O vacancy with added NH near the interface of amorphous La₂O₃ on amorphous SiO₂, depth in a-La₂O₃ = 0.5 Å, relative to interface 1 / r²SCAN (remark: one site in one model; the glass itself may hold the carrier; the passivant doesn't stay bonded at the defect; includes a wider rearrangement of the stack; its depth differs with its charge; the same calculation in HSE06 missed its lab check) / transition level above valence band of amorphous La2O3 (0/-2): 3.40 eV